With r2SCAN+U, we obtain for LiBeMoO3 (P6_3mc) a density of 5.13 g/cm³, an energy relative to the most stable decomposition products of 145 meV per atom and a DOS at EF of 0.06 per eV per atom.